r2SCAN+rVV10 run on MoO2Cl2 adsorbed on bare Si(100), with buckled dimers (p(2×2)), coverage 0.85 per nm², intact (remark: this method missed its lab check; at best metastable, as a reacted form is lower in r2SCAN+rVV10) finished: adsorbate binding energy Eb (more negative = stronger binding) = -3.08 eV
RPBE-D3//r2SCAN+rVV10 run on Ge(100)-(2×1) with one Cl on each dimer atom and adsorbed PH3, molecular adsorption, coverage 0.78 nm⁻² (remark: not checked against measurements) finished: adsorbate binding energy Eb (more negative = stronger binding) = -0.15 eV
RPBE-D3//r2SCAN+rVV10 run on acetic acid adsorbed on β-Si3N4(0001) with 6.0 F and 6.0 NH per nm², molecular adsorption, coverage 0.67 nm⁻² (remark: not checked against measurements) finished: adsorbate binding energy Eb (more negative = stronger binding) = -0.56 eV
rev-vdW-DF2//r2SCAN+rVV10 run on H2 adsorbed on the fluorinated α-Al2O3(0001) surface with a bridging F density of 15.3 nm⁻², molecular adsorption, coverage 0.73 nm⁻² (remark: not checked against measurements) finished: adsorbate binding energy Eb (more negative = stronger binding) = -0.04 eV
r2SCAN+rVV10 run on ZnEt2 adsorbed on bare rutile TiO2(110), coverage 0.87 per nm², intact (remark: not checked against measurements; depends on the slab's thickness; at best metastable, as a reacted form is lower in r2SCAN+rVV10) finished: adsorbate binding energy Eb (more negative = stronger binding) = -1.04 eV
rev-vdW-DF2//r2SCAN+rVV10 run on NF3 adsorbed on bare Si0.5Ge0.5(100), with buckled dimers (p(2×2)), coverage 0.82 per nm², intact (remark: the same calculation in r2SCAN+rVV10 missed its lab check; one random arrangement of the alloy; at best metastable, as a reacted form is lower in r2SCAN+rVV10) finished: adsorbate binding energy Eb (more negative = stronger binding) = -0.16 eV
rev-vdW-DF2//r2SCAN+rVV10 run on NH2 adsorbed on bare α-quartz SiO2(0001), closed by siloxane bridges, coverage 0.70 per nm², intact (remark: not checked against measurements) finished: adsorbate binding energy Eb (more negative = stronger binding) = -0.15 eV
r2SCAN+rVV10//rev-vdW-DF2 run on fluorine adatom on the silicon-terminated NiSi2(111) surface (remark: the same calculation in rev-vdW-DF2 missed its lab check) finished: adsorption energy ΔE_ads (exothermic negative) = -5.35 eV, formation energy ΔEf with respect to gaseous HF and H2 = -1.67 eV